{"formula": "alpha-P4S7", "xc": "r2SCAN+rVV10", "compression modulus [GPa]": 12}
{"formula": "monoclinic UFeGe", "sg": "P21/m", "xc": "r2SCAN meta-GGA", "compression modulus [GPa]": 96}